Computed values

compound, symmetry, system, functional, remark, result
"InGaZnO4 (amorphous, quench rate = 270 K/ps)", -, "O atom (neighbours Ga at 1.80 Å (which has 4 O), Zn at 1.94 Å (4 O), In at 2.12 Å (5 O)), quenched structure 2, no defects, broadening of 1 eV, energy axis shifted so the ZnO peak matches experiment", r2SCAN with half a core hole, such values missed their lab check; a learned potential made the glass, O K-edge absorption onset at a cross section of 0.25 Mb 531.82 eV; center of mass of the O K-edge XAS spectrum between 528 and 548 eV 538.99 eV; O K-edge NEXAFS peak position (1st of 3) 534.6 eV; position of the 2nd of 3 oxygen K-edge absorption peaks 538.2 eV; energy position of peak 3 of 3 in the O K-edge absorption spectrum 541.7 eV
orthorhombic Al2Ti, Cmmm, "random vacancies on the Al sublattice, 6.2 defects per 100 lattice sites, i.e. 9% of the Al sublattice", PBEsol, -, minimum Ti–Ti nearest-neighbor distance 2.80 Å; d_min(Ti–Al) 2.66 Å; minimum Al–Al nearest-neighbor distance 2.67 Å
MoCl5* + H* → MoCl4* + HCl* on the Mo/N-terminated β-Mo2N(001) surface, -, -, rev-vdW-DF2, this method puts whole depositions too far uphill, reaction energy with each species adsorbed separately 1.10 eV
surface dissociation step C2H4(ad) → 2 CH2(ad) on nickel(111), -, -, rev-vdW-DF2, this method missed its lab check, "intrinsic activation energy of the surface step, from the adsorbed reactant 0.94 eV; ETS relative to the gas-phase reactant -0.16 eV"